HSE06 predicts that trigonal MgZn3Se4 in #156 (+4.5% biaxial strain parallel to (0001), zero out-of-plane strain) has a computed minimum vertical band gap of 2.031 eV.